First-principles data

compound & space group & case & functional & remark & result & lab value \\
\hline
Au2Sn3(11-20) surface & R-3c & 10.9 Å film & hybrid DFT (HSE06) & - & computed band gap 0.00 eV & - \\
Ca5Au4In & P4/mmm & Zn_Au (site 2 of 2), 1 in 16 & DFT (r2SCAN) & doubtful & density of states within about 0.4 eV of the Fermi level 0.525 states/eV per atom & - \\
TiMoAlN & P63mc & vanadium dopant on a Mo site, 1 in 8 & optB88-vdW & doubtful: it includes the strain energy of another functional's geometry & substitution energy -1.14 eV & - \\
ScIn6GaN8 & Pm & neutral Ga-on-In antisite (site 5 of 6), 32-atom cell & hybrid DFT (HSE06) & - & computed widest gap near the Fermi level 1.306 eV; computed gap between filled and empty levels 1.306 eV & - \\
Heusler-type Mn3Si & - & - & DFT (r2SCAN) & - & lattice constant a 5.572 Å; mean distance to the nearest neighbour 2.413 Å; mean distance from Si to its 8 nearest neighbours 2.413 Å & a = 5.72 Å (D0_3) \\
Mg2Cd3S5(100) surface & I-4m2 & 4.1 Å film & hybrid DFT (HSE06) & - & computed smallest direct gap 3.504 eV & - \\
In6P2As3Sb & C2 & In_As[0] (site 3 of 3), 36-atom cell & DFT (r2SCAN) & - & mean outward shift of the defect site's first shell of neighbours 0.113 Å; largest shift of a host atom 0.240 Å & - \\
γ′-GaSe & R-3m & sheet, 3 layers & HSE06+D3 & - & electron affinity 3.69 eV & GaSe (phase not stated): electron affinity 3.35 eV \\
NaBiF6 & R-3 & Mg substituting for Na, 1 in 4 & hybrid DFT (HSE06) & - & computed widest gap near the Fermi level 4.655 eV & - \\
IrCu & Fddd & - & mBEEF & - & computed band gap 0.00 eV & - \\
La3MnGaSe7 & P63 & - & DFT (PBEsol) & not the ground state & computed widest gap near the Fermi level 0.304 eV; computed gap between filled and empty levels 0.304 eV & - \\
Sr2AlNbO6 & I4/m & Va_Al[0], 40-atom cell & DFT (PBEsol) & - & mean outward shift of the defect site's first shell of neighbours 0.090 Å; largest shift of a host atom 0.152 Å & - \\